| Compound | System | Functional | Remark | Result |
|---|---|---|---|---|
| β-Si3N4 (0001) facet functionalized with NH2 at 6.0/nm² and NH at 6.0/nm² | F atom (bonded to N of the surface) of reacted ClF3 (split into ClF2 (with no bond to the surface) and F (on N)), adsorbate coverage of 0.67 per nm² | HSE06 ΔSCF on r2SCAN+rVV10 geometries | its lab check passed, but had no case like this; other products may be lower; less sure, as electrons probably drifted into a level that the hole pulls down | F 1s binding energy (referenced to the vacuum level of the adsorbate-free surface, calibrated to one measured line) 690.94 eV |
| polar orthorhombic (Pca21) ZrO2 with In on 6.25% of the cation sites and Ta on 6.25% of the cation sites | zero external stress, random alloy modelled by one Zr28In2Ta2O64 SQS | r2SCAN | not checked against measurements | mean high-frequency relative permittivity 5.04 |
| gas-phase reaction ReO3(NH2) → ReO3 + NH2 | - | a collision-limit estimate on CCSD(T)//PBE0-D3(BJ) | not checked against measurements | upper bound on log10(k∞/s⁻¹) at 200 °C -23.7; upper bound on log10(k∞/s⁻¹) at 300 °C -16.4; upper bound on log10(k∞/s⁻¹) at 400 °C -11.4 |
| cubic In2O3 | oxygen monovacancy neighboring an oxygen monovacancy, charge-state-specific ground-state geometry | HSE06 | the pair may not be bound; its two charges lie on unlike sites or axes; not checked against measurements | defect level E(+4/+2) − E_v, hydrostatic strain with ΔV/V₀ = -1.5% 1.448 eV; defect level E(+4/+2) − E_v, hydrostatic strain with ΔV/V₀ = +1.5% 1.575 eV; (+4/+2) transition level above the valence band maximum under -2% biaxial (001) in-plane strain, for the lowest-energy orientation 1.398 eV; (+4/+2) transition level above the valence band maximum under +2% biaxial (001) in-plane strain, for the lowest-energy orientation 1.574 eV; (+4/+2) charge transition level above the VBM at -1% strain under uniaxial stress along [110], most favorable defect orientation 1.501 eV; (+4/+2) charge transition level above the VBM at +1% strain under uniaxial stress along [110], most favorable defect orientation 1.529 eV |